Ru4NbTa3 [I4/mmm], at 8 GPa by PBE → volumetric change -3.051 %
SnMg2Br6, 2D sheet, -3% biaxial strain in its plane by HSE06@PBE → electron affinity χ 3.2 eV
WVO5 [I4mm], at 5 GPa by PBEsol → atomic volume 16 A^3/atom
IrWO4 [Pmmm], -1% uniaxial strain along [100] by MACE-MPA-0 (machine-learned potential) (remark: doubtful: it relaxed to a cell whose proportions differ from the given one's by over 8%) → E(ε) − E(0) 1.066 meV per atom, uniaxial stress (+ tensile, − compressive) -2.891 GPa
GaInAs2 [P3m1] by PBEsol → theoretical density 5.451 g cm⁻³, mean distance to the closest neighbouring atom 2.517 Å, lattice parameter a 4.143 Å, unit cell dimension c 13.71 Å, average of the 4 shortest interatomic distances from the As site 2.550 Å
PbTiBr6, sheet, +3.2% uniaxial strain along a shortest lattice vector by HSE06 → computed electronic band gap 2.4 eV
ZnCaO2 [R3m] by PBEsol → atomic volume 14 A^3/atom
titanium orthosilicate (TiSiO4) [F-43m], +0.75% biaxial strain in the (001) plane by SevenNet-0+D3(BJ) (machine-learned potential) → atomic volume 21 A^3/atom
Mn2FePd9 [P4/mmm], on the lattice of Mn2FeNi9 by PBE → mean distance to the closest neighbouring atom 2.512 Å, average of the 12 shortest interatomic distances from the Pd site 2.518 Å
WC-type NbN [P-6m2], -2.4% biaxial strain in the (0001) plane by MACE-MPA-0 (machine-learned potential) (remark: without LO-TO splitting) → maximum zone-center phonon frequency (no LO-TO splitting) 588 1/cm
GaRb3P2 [C2/c] by PBE+D3(BJ) → electron effective mass m* 0.32 m0
AlB3N3P [P3m1] by PBE+D3(BJ) → formation energy per atom -0.8 eV/atom